First-principles data

## Fe1 O4 Pt1 [Cmmm]
r2SCAN+U results
site magnetic moment (max.): 3.86 μB
spontaneous magnetization: 0.00 T
absolute spin polarisation at the Fermi level: 0.00 %
E(lowest non-FM order) − E(FM): -15 meV per magnetic atom

## Co25 Ti4 [I-43m]
r2SCAN results
site magnetic moment (max.): 1.85 μB
spontaneous magnetization: 1.40 T
absolute spin polarisation at the Fermi level: 50 %
E(lowest non-FM order) − E(FM): 20 meV per magnetic atom

## Cu3Au-type MnNi3
r2SCAN results
site magnetic moment (max.): 3.54 μB
spontaneous magnetization: 1.45 T
absolute spin polarisation at the Fermi level: 30 %
measured: ordered moment = 3.18 μB (for Mn, ordered alloy, average Mn moment), saturation magnetisation = 1.09 T (Cu3Au(L1_2) type, ordered, extrapolated to 0 K, highest reported value)

## molybdenum triiodide [P63/mcm]
r2SCAN+U+rVV10 results
site magnetic moment (max.): 2.47 μB
spontaneous magnetization: 0.00 T
E(lowest non-FM order) − E(FM): -92 meV per magnetic atom

## Ca2 La1 O6 Ru1 [Pc]
r2SCAN results
site magnetic moment (max.): 1.60 μB
spontaneous magnetization: 0.00 T
E(lowest non-FM order) − E(FM): -14 meV per magnetic atom

## Mo2 Ti2 V1 [I4mm]
r2SCAN results
site magnetic moment (max.): 0.98 μB
spontaneous magnetization: 0.00 T
absolute spin polarisation at the Fermi level: 0.00 %
E(lowest non-FM order) − E(FM): -30.3 meV per magnetic atom

## Cu1 Np1 O1 P1 [P4/nmm]
r2SCAN results
site magnetic moment (max.): 2.81 μB
spontaneous magnetization: 0.00 T
absolute spin polarisation at the Fermi level: 0.00 %
E(lowest non-FM order) − E(FM): -7 meV per magnetic atom

## O7 Ru1 Sb3 [C2]
r2SCAN results
site magnetic moment (max.): 0.68 μB
spontaneous magnetization: 0.00 T
E(lowest non-FM order) − E(FM): -20 meV per magnetic atom

## Ni5 Th1 [P6/mmm]
r2SCAN results
site magnetic moment (max.): 0.41 μB
spontaneous magnetization: 0.19 T
absolute spin polarisation at the Fermi level: 49 %
E(lowest non-FM order) − E(FM): 17 meV per magnetic atom

## Fe1 Ta6 W5 [Immm]
r2SCAN results
site magnetic moment (max.): 1.66 μB
spontaneous magnetization: 0.00 T
absolute spin polarisation at the Fermi level: 0.00 %
E(lowest non-FM order) − E(FM): -17 meV per magnetic atom

## Mo2 O6 W1 [P21/c]
HSE06 results
site magnetic moment (max.): 0.54 μB
spontaneous magnetization: 0.01 T

## Ba2 F10 Fe3 [P21/c]
r2SCAN+U results
site magnetic moment (max.): 3.45 μB
spontaneous magnetization: 0.00 T
E(lowest non-FM order) − E(FM): -11 meV per magnetic atom